DFT results

Within rev-vdW-DF2, CH3CH2CH2(ads) → CH3CHCH2(ads) + H(ads) on Al3Sc(111) with mixed Al/Sc termination (remark: not checked against measurements) is found to have a reaction energy (each species adsorbed separately) of 0.06 eV. Within ωB97X-D3(BJ), the gas-phase reaction Si(CH3)3(N(CH3)2) + Si(O)(OSiH3)3 → Si(CH2)(CH3)2(N(CH3)2) + Si(OH)(OSiH3)3 (second reactant: a molecular model of a non-bridging oxygen, which is an Si-O radical; surface modeled: silica) is found to have a O-H distance (new bond in the second product) of 0.96 Å, a O-H Mayer bond order (new bond in the second product) of 0.93 and a Hirshfeld charge on the O at the reaction site in the second product of -0.31 e. the gas-phase reaction Zn(iPr-fmd)2 → Zn(iPr-fmd) + iPr-fmd (iPr-fmd: N,N'-diisopropylformamidinato) was studied in a collision-limit estimate on ωB97M(2)//PBE0-D3(BJ) (remark: not checked against measurements), where its log10 of an upper bound on the high-pressure rate constant in s⁻¹ (200 °C) equals -20.5, its log10 of an upper bound on the high-pressure rate constant in s⁻¹ (300 °C) equals -13.1 and its log10 of an upper bound on the high-pressure rate constant in s⁻¹ (400 °C) equals -7.9. An O atom (bonded to 4 In at 2.10 to 2.24 Å) in amorphous multicomponent oxide with In, Ga and Zn cations in a mole ratio of 3:1:2 (defect-free quenched configuration #4) was studied in r2SCAN (remark: such values missed their lab check; a learned potential made the glass; the sign means little, as η is near 1), where its quadrupole coupling C_Q of ¹⁷O equals -1.63 MHz and its field-gradient asymmetry η equals 0.93. Si2H6 adsorbed on clean Ge(100)-(2×2), primitive cell, buckled dimers (adsorbed as the whole molecule, 0.78 per square nanometre) was studied in r2SCAN+rVV10 (remark: at best metastable, as a reacted form is lower in r2SCAN+rVV10), where its shortest bond from adsorbate H to surface Ge equals 1.96 Å, its largest change in Si-H bond length on adsorption equals 0.054 Å and its largest change in Si-Si bond length on adsorption equals 0.005 Å. Within rev-vdW-DF2, SiCl3OC(CH3)(CHC(CH3)(O)) adsorbed on Si-terminated MnP-type RhSi(011) (axes b < a < c) (remark: a lower, chelated state may have been missed) is found to have a shortest bond from adsorbate O to surface Si of 1.70 Å, a shortest bond from adsorbate C to surface Si of 1.96 Å, a longest C-C bond length within the adsorbate of 1.52 Å, a longest C-O bond length within the adsorbate of 1.46 Å, a O-Si bond length within the adsorbate of 1.61 Å and a longest Si-Cl bond length within the adsorbate of 2.06 Å. Within r2SCAN+rVV10, a threefold-coordinated Ga atom with one dangling bond and three N neighbours, near the interface between SiO2 and the polar faces of GaN (0.7 Å into the GaN from interface 1, the Ga face, (0001), of GaN against SiO2, total charge 0, reaction: Ga-H + H′2 → Ga-H′ + HH′) (remark: one path at one site in one model; an end point may not be fully relaxed; more than one step, with one saddle converged; not checked against measurements) is found to have a forward barrier of 0.68 eV. hcp-Ru symmetric tilt GB, GB plane (1 1 -2 12), tilt axis [1-100] was studied in r2SCAN (remark: not checked against measurements), where its work of separation equals 4.33 J/m². An H atom (of a hydroxyl; nearest O at 0.982 and 1.88 Å; its O has In at 2.20 Å (which has 6 O), In at 2.29 Å (5 O)) at interstitial H (charge -1; as a hydroxyl; nearest metals In at 2.5 Å, In at 2.6 Å, In at 2.6 Å, In at 2.7 Å and Zn at 3.4 Å) in amorphous multicomponent oxide with In, Ga and Zn cations in a mole ratio of 5:1:3 was studied in r2SCAN (remark: such values missed their lab check, which had only other elements; a learned potential made the glass; it may ionize in a larger cell; metals trap two of the electrons, and in HSE06 such forms are almost never as stable as charge +1; includes a lasting rearrangement of the glass), where its quadrupole coupling C_Q of ²H equals 0.242 MHz and its field-gradient asymmetry η equals 0.08. a free-standing (110) film of 7 cation layers cut from cubic (Fm-3m) HfO2 (bare, held to its symmetry) was studied in r2SCAN+rVV10 (remark: not checked against measurements; keeps its phase only while its symmetry is held), where its mean cation Bader charge in cation layer 1 (counted from the surface, mean of both faces) equals 2.60 e, its mean cation Bader charge in cation layer 2 (counted from the surface, mean of both faces) equals 2.68 e, its mean cation Bader charge in cation layer 3 (counted from the surface, mean of both faces) equals 2.70 e and its mean cation Bader charge in cation layer 4 (counted from the surface, mean of both faces) equals 2.70 e. gaseous GeH3Cl was studied in ωB97X-D3(BJ), where its dipole moment equals 2.04 D. Li5In4 (space group P-3m1) (r2SCAN structure) was studied in r2SCAN + Boltzmann transport with a constant mean free path (remark: this method missed its lab check), where its apparent carrier density from the size of the mean Hall coefficient at 295 K equals 0.822 ×10²² cm⁻³ and its Hall mobility at 295 K per nm of mean free path equals 3.11 cm²/(V s). Within ωB97X-D3(BJ), gaseous GeMeCl2⁺ (singlet, cation of: dichloro(methyl)germanium) is found to have a Hirshfeld charge on the Ge atom of 0.69 e, a Hirshfeld charge on the methyl ligand of 0.19 e and a Hirshfeld charge on each Cl atom of 0.06 e. wurtzite Al0.75Sc0.25N co-doped with Ca (8.33% of cation sites) and Hf (8.33% of cation sites) (zero pressure, one Al28Sc12Hf4Ca4N48 SQS) was studied in PBEsol (remark: not checked against measurements), where its lattice constant a equals 3.340 Å and its lattice constant c equals 4.990 Å. The etch step (*N)SiF3 + HCl(g) → *NH + SiClF3(g) (HCl breaking the last Si-N back bond; once the site has reacted with 2 HF) on β-Si3N4(0001) with 6.0 OH and 6.0 NH per nm² (1.50 nm² cell) was studied in transition-state theory on r2SCAN+rVV10 (remark: this method missed its lab check on barriers; the reference surface relaxed to a lower form; the surface is metastable, as it has a lower form), where its log10 of the rate of crossing the barrier in s⁻¹ (from the gas at 1 Torr, per free site, 25 °C) equals -7.1, its log10 of the rate of crossing the barrier in s⁻¹ (from the gas at 1 Torr, per free site, 250 °C) equals -3.2, its log10 of the rate of crossing the barrier in s⁻¹ (from the gas at 1 Torr, per free site, 600 °C) equals -0.9, its log10 of the rate constant of crossing the barrier in s⁻¹ (from the adsorbed state, 25 °C) equals -4.2, its log10 of the rate constant of crossing the barrier in s⁻¹ (from the adsorbed state, 250 °C) equals 2.8 and its log10 of the rate constant of crossing the barrier in s⁻¹ (from the adsorbed state, 600 °C) equals 6.6. Within r2SCAN, interstitial H next to interstitial O in α-quartz SiO2 (space group P3221) (in its lowest form at each charge) (remark: not checked against measurements) is found to have a relaxation volume (charge -1, Fermi level at the valence band top) of 22.6 Å³, a relaxation volume (charge -1, Fermi level at the conduction band bottom) of 7.6 Å³, a slope of the formation energy with tensile biaxial strain in the (001) plane (charge -1, Fermi level at the valence band top) of -90 meV/%, a slope of the formation energy with tensile strain under uniaxial stress along [100] (charge -1, Fermi level at the valence band top, minimum over orientations) of -51 meV/% and a slope of the formation energy with tensile strain under uniaxial stress along [100] (charge -1, Fermi level at the valence band top, maximum over orientations) of -12 meV/%. The reaction Ru(tmm)(CO)3 → C7H5O3Ru* + H* (by C-H scission; Ru(tmm)(CO)3 = tricarbonyl(trimethylenemethane)ruthenium) on amorphous WO3 with 4.1 OH/nm² (model of the native oxide on W) (in-plane cell area 1.46 nm², pressure of the gas 10 Pa) was studied in transition-state theory on optB88-vdW//r2SCAN+rVV10 (remark: r2SCAN+rVV10 missed its lab check on sticking probabilities; one patch of a glass that a learned potential made; the product can fall back, so it assumes a further step that takes 1 s; with estimated vibrations), where its log10 of the net rate per site in s⁻¹, ignoring competing reactions (150 °C) equals -23.7, its log10 of the net rate per site in s⁻¹, ignoring competing reactions (250 °C) equals -21.8, its log10 of the net rate per site in s⁻¹, ignoring competing reactions (350 °C) equals -20.6 and its log10 of the net rate per site in s⁻¹, ignoring competing reactions (450 °C) equals -19.6. Within r2SCAN+rVV10, the reaction EtOH → OEt* + H* (by O-H scission; EtOH = ethanol) on bare Cu(111) surface (supercell area of 0.88 nm²) is found to have a O-H distance at the transition state (a bond that the reaction breaks) of 1.39 Å, a lower bound on the transition state's imaginary frequency of 1316 cm-1 and a zero-point correction to the transition-state energy (relative to the separated reactants) of -0.20 eV. An unsupported (112) film with a thickness of 0.43 nm, made of tetragonal P1 Ta1 (space group I4_1md) (asymmetric slab of 4 atomic layers, Ta-terminated top surface, T = 300 K, transport along [11-1]) was studied in r2SCAN (remark: not checked against measurements; gapped, so only thermal carriers conduct and the value is very unsure), where its ballistic conductance per width equals 0.140 G₀/nm, its ballistic conductance per cross-sectional area equals 0.0249 ×10¹⁵ S/m², its ratio to the bulk's ballistic conductance per area equals 0.811 and its ratio to the bulk's conductivity (at the same constant relaxation time) equals 0.533. AlHCl(ads) → AlH(ads) + Cl(ads) on IrAl(110) with mixed Al/Ir termination was studied in RPBE//rev-vdW-DF2 (remark: this method puts whole depositions too far uphill; a bond is so stretched that an adsorbate may be little more than its pieces), where its reaction energy (each species adsorbed separately) equals 1.25 eV. Within r2SCAN+rVV10, wurtzite-structure AlN with 50% of its cation sites occupied by Sc (biaxially strained (-1%) (0001) film, single Al24Sc24N48 SQS, coherent polarization reversal through the layered hexagonal phase) (remark: this method missed its lab check; real films switch at far lower fields) is found to have an intrinsic coercive field from the path's steepest slope (forward) of 14.0 MV/cm and an intrinsic coercive field from the path's steepest slope (backward) of 13.6 MV/cm. Within RPBE on rescaled r2SCAN geometries, a free-standing 0.75 nm diameter [111] nanowire of Nb (space group Im-3m) (7 atoms per repeat, 300 K, current along the wire) (remark: not checked against measurements) is found to have a ballistic conductance (Fermi level shifted by -0.2 eV) of 8.42 G₀, a ballistic conductance (Fermi level shifted by -0.1 eV) of 8.97 G₀, a ballistic conductance (Fermi level shifted by +0.1 eV) of 9.00 G₀ and a ballistic conductance (Fermi level shifted by +0.2 eV) of 9.84 G₀. the reaction SiH2F* → SiHF* + H* on Si-terminated C54-TiSi2(111) was studied in RPBE//rev-vdW-DF2 (remark: not checked against measurements), where its reaction energy (each species adsorbed separately) equals -0.32 eV. Within r2SCAN on r2SCAN+rVV10 geometries, hexagonal 2H-WS2 (P63/mmc) with S sites 2.08% occupied by Cl (7.7×10²⁰ dopants/cm³) (neutral dopants periodically arranged in the layered bulk, cell fixed to the undoped r2SCAN+rVV10 one, spin-orbit interaction omitted) (remark: not checked against measurements) is found to have a shift on doping of the fourth-lowest level into which the conduction band edge splits of 0.008 eV and a spectral weight of the fourth-lowest level into which the conduction band edge splits of 22 %. SiH2F2/NiSi2(111) (Si-terminated) was studied in detailed balance with unit sticking on r2SCAN+rVV10//rev-vdW-DF2 (remark: the same calculation in rev-vdW-DF2 missed its lab check on binding energies), where its log10 of the desorption rate constant in s⁻¹ (200 °C) equals 13.0, its log10 of the desorption rate constant in s⁻¹ (300 °C) equals 13.3 and its log10 of the desorption rate constant in s⁻¹ (400 °C) equals 13.4. InGaZnO4 (R3m) with Hf on 6.25% of the Zn sites (7.7×10²⁰ cm⁻³) (crystal with Ga and Zn in separate layers, periodic array of neutral dopants, at the undoped r2SCAN lattice, no spin-orbit coupling) was studied in TASK on r2SCAN geometries (remark: not checked against measurements), where its band velocity relative to the undoped band's (corrected for the array's band folding, at the Fermi surface) equals 1, its spectral weight kept by the unfolded band (at the Fermi surface) equals 99 %, its share of the band on Hf (at the Fermi surface) equals 0.5 % and its share of the band on the replaced atom before doping (at the Fermi surface) equals 0.5 %. monoclinic (P21/c) ZrO2 with Al on 6.25% of the cation sites and compensating vacancies on 1.56% of the O sites (clamped to the polar phase's (111) plane at +3% biaxial strain, in its own lowest orientation, one quasi-random Zr30Al2O63 cell) was studied in r2SCAN (remark: not checked against measurements), where its computed band gap (counting any defect levels) equals 4.27 eV. monoclinic (P21/c) HfO2 with Y on 6.25% of the cation sites and compensating vacancies on 1.56% of the O sites (clamped to the polar phase's (111) plane at +2% biaxial strain, in its own lowest orientation, one quasi-random Hf30Y2O63 cell) was studied in PBEsol (remark: not checked against measurements), where its shortest edge of the pseudocubic cell equals 4.951 Å, its middle edge of the pseudocubic cell equals 5.114 Å and its longest edge of the pseudocubic cell equals 5.313 Å. Within r2SCAN, an In atom (neighbours O at 2.02, 2.05, 2.09, 2.19 and 2.28 Å; nearest metal Ga at 2.93 Å; 3.17 Å from the defect) at interstitial H (charge +1; as a hydroxyl; nearest metals Zn at 2.4 Å, In at 2.5 Å, Zn at 2.8 Å, Zn at 2.9 Å and Ga at 3.2 Å) in amorphous InGaZnO4 with a low mass density of 4.75 g cm⁻³ (remark: such values missed their lab check, which had only other elements; a learned potential made the glass; includes a lasting rearrangement of the glass) is found to have a quadrupole coupling C_Q of ¹¹⁵In of -174 MHz and a field-gradient asymmetry η of 0.88. Ag migration by the interstitial mechanism in zinc-blende SiGe (space group F-43m) (an ordered alloy, path: the lowest for long-range travel, charge +1) was studied in HSE06 (remark: not checked against measurements), where its lowest principal value of the saddle's elastic dipole less the ground state's orientation average (positive if it expands the crystal) equals -1.7 eV, its middle principal value of the saddle's elastic dipole less the ground state's orientation average (positive if it expands the crystal) equals 3.4 eV and its highest principal value of the saddle's elastic dipole less the ground state's orientation average (positive if it expands the crystal) equals 3.4 eV. Within HSE06 on r2SCAN geometries, an O atom (bonded to 2 In and 1 Ga; 3.99 Å from the defect) at an O vacancy (charge +2; the missing O was bonded to 1 In, 1 Ga and 2 Zn; nearest metals Zn at 2.1 Å, Zn at 2.1 Å, In at 2.4 Å, Ga at 2.6 Å and In at 3.0 Å) in amorphous multicomponent oxide with In, Ga and Zn cations in a mole ratio of 2:1:3 (remark: such values missed their lab check; a learned potential made the glass) is found to have a quadrupole coupling C_Q of ¹⁷O of 4.67 MHz. Within HSE06 ΔSCF on r2SCAN+rVV10 geometries, a surface Zn atom (bonded to 3 O and F; 1.3 Å below the surface's top heavy atom; one of 6 alike) of fluorinated wurtzite ZnO(0001), with 5.6 bridging F per nm² (remark: its lab check passed, but had no case like this; the slab has an unscreened polarization field; the slab's own field lowers the top's lines by roughly 0.2 eV against the substrate's) is found to have a core-level Zn 2p3/2 binding-energy shift (relative to the substrate's own line) of 0.39 eV.